Computed values

[DFT (PBE)] Ti3Ta3Al2C4 in No. 164: volume = 13 Å³/atom
[DFT (PBE)] Li6MnCl8 in No. 225: largest local spin magnetic moment μ_spin = 4.330 μ_B
[HSE06@PBE] Ba3O2Se in I4/mmm, on the lattice of Ba3O2S: computed band-gap energy = 2.5 eV
[DFT (PBE)] ScYN2 in P4/mmm: volumetric mass density = 5.081 g/cm³, mean distance to the closest neighbouring atom = 2.360 Å, lattice parameter a = 3.348 Å, lattice parameter c = 4.720 Å, ⟨dNN⟩ (Y site, 6-fold coordination) = 2.365 Å
[DFT (PBE)] Mn3GaP in No. 221 (remark: not the ground state): computed band-gap energy = 0.0 eV
[DFT (r2SCAN)] GeTiO3 in No. 148: computed band-gap energy = 1.4 eV
[DFT (PBEsol)] Ti2Ta2NbVC6 in Amm2, -4.5% uniaxial strain along [001], other dimensions held: electronic density of states near the Fermi level (within about 0.4 eV) = 0.366 states/eV per atom, strain energy Es = 50.76 meV atom⁻¹, applied uniaxial stress (σ > 0 for tension) = -37.98 GPa
[DFT (PBEsol)] Y2TaNbO8 in C2: shortest O nearest-neighbour distance = 1.850 Å, first-shell O bond distance (max.) = 1.940 Å